First-principles data

HfPtS4 (P2/m), +1% biaxial strain parallel to (100)
functional: GW (G0W0@PBE)
remark: doubtful: the step to a band edge, which was taken from another method's bands, may not hold here
calculated bandgap energy: 1.32 eV

InGa2N3 (Cm), -1% [010] uniaxial strain
functional: HSE06@PBE
calculated smallest valence-to-conduction band gap at the same k-point: 1.734 eV